DFT results

chalcopyrite ZnSnAs2 (I-42d), start: r²SCAN; derived from G0W0@r²SCAN; distance of the one-shot GW band gap from 0.8 eV: 0.19 eV